Simulation summary

r2SCAN gives monoclinic CsAg<sub>2</sub>TaTe<sub>4</sub> [P2] a mass per unit volume of 5.32 g/cc and an E<sub>coh</sub> of 3.48 eV atom⁻¹.

r2SCAN predicts that orthorhombic WFeP [Pnma] has a formation energy of -0.28 eV atom⁻¹.

r2SCAN+rVV10 predicts that Cs5Cd3Tl10 [Amm2] has a formation energy of -0.17 eV atom⁻¹.

r2SCAN+rVV10 gives monoclinic P<sub>2</sub>Te<sub>3</sub> [P2<sub>1</sub>] (spin-unpolarized) a formation energy of 0.14 eV atom⁻¹.

r2SCAN predicts that monoclinic nickel(II) metaborate [C2/c] has a max. atomic moment of 1.67 μ_B, a μ<sub>0M</sub> of 0.00 T and a magnetic energy difference ΔE = E<sub>other</sub> − E<sub>FM</sub> (lowest-energy other order) of -11 meV per magnetic atom.

r2SCAN gives hexagonal SrAlBO<sub>4</sub> [P6<sub>3</sub>] a mass per unit volume of 3.82 g/cc and an E<sub>coh</sub> of 6.37 eV atom⁻¹.

r2SCAN predicts that monoclinic Na<sub>3</sub>AlTi<sub>2</sub>O<sub>6</sub> [C2/m] (spin-unpolarized) has an average volume per atom of 10.2 Å³/atom.

r2SCAN gives Ti2CuAlB5 [Cmcm] (no spin) a G of 192 GPa and a Young's modulus of 447 GPa.

r2SCAN predicts that rhombohedral Na<sub>5</sub>AuSb<sub>2</sub> [R-3m] has a mass per unit volume of 4.22 g/cc, a formation energy with respect to competing phases of 8 meV per atom and an E<sub>coh</sub> of 2.29 eV atom⁻¹.

r2SCAN+rVV10 gives LaAsO3 [Pnma] a mass per unit volume of 6.21 g/cc, a formation energy with respect to competing phases of -59 meV per atom and an E<sub>coh</sub> of 5.89 eV atom⁻¹.

r2SCAN gives hexagonal Lu<sub>2</sub>Pd<sub>2</sub>ZnGa [P-62m] a DOS(E<sub>F</sub>)/(mean DOS on the fuller side) of 1.39 and a mean DOS on the fuller side of the Fermi level of 0.44 per eV per atom.

PBE+U predicts that monoclinic MnCrVO<sub>5</sub> [C2/c] has an average volume per atom of 12.7 Å³/atom.

r2SCAN+rVV10 predicts that trigonal CsPb<sub>2</sub>ScO<sub>6</sub> [P-31m] has an incompressibility of 47 GPa.

r2SCAN gives KLiF2 [I-42d] an average volume per atom of 13.8 Å³/atom.

r2SCAN predicts that tetragonal SrZn<sub>2</sub> [P4/nmm] has a theoretical band gap of 0.00 eV.

the learned potential PET-MAD, at its own relaxed structure and not DFT's gives ThAuIn [F-43m] an equilibrium volume predicted by a machine-learned interatomic potential of 27.11 Å³/atom, a MLIP formation energy (MLIP-relaxed structures) of -0.739 eV atom⁻¹ and an energy relative to competing phases from a machine-learning potential at its own optimized geometries of -43 meV per atom.

r2SCAN gives triclinic Na<sub>8</sub>Ta<sub>2</sub>S<sub>9</sub> [P-1] a formation energy of -1.30 eV atom⁻¹.

r2SCAN+rVV10 predicts that monoclinic Cs<sub>3</sub>Sc<sub>3</sub>Mo<sub>2</sub>S<sub>10</sub> [C2/m] has a magnetic moment per atom of 0.00 μB per atom.

r2SCAN gives monoclinic Mn<sub>4</sub>Co<sub>2</sub>ZnGa [C2] a max. atomic moment of 3.53 μ_B, a μ<sub>0M</sub> of 0.00 T, an absolute DOS spin polarization at E<sub>F</sub> of 0.0 % and a magnetic energy difference ΔE = E<sub>other</sub> − E<sub>FM</sub> (lowest-energy other order) of -112 meV per magnetic atom.

PBEsol+U+V predicts that hexagonal molybdenum(III) bromide [P6<sub>3</sub>/mcm] (element: Mo) has an average linear-response Hubbard U of 3.60 eV, a mean linear-response V (metal–ligand) of 0.31 eV and a d character of the VBM (PBEsol+U+V) of 30 %.

r2SCAN+rVV10 gives hexagonal CsNiSb<sub>3</sub> [P6<sub>3</sub>/mmc] a formation energy of -0.19 eV atom⁻¹.

r2SCAN gives rhombohedral Rb<sub>3</sub>LaI<sub>6</sub> [R3] a high-frequency dielectric constant ε<sub>∞</sub> (r2SCAN) of 2.84.

r2SCAN+rVV10 predicts that monoclinic Bi<sub>4</sub>O<sub>5</sub>Te [C2/m] has a magnetic moment per atom of 0.00 μB per atom.

Measurements on YScO3 (amorphous) find a band gap of 6.0 eV (film). HSE06 gives orthorhombic yttrium orthoscandate [Pnma] a theoretical band gap of 6.33 eV.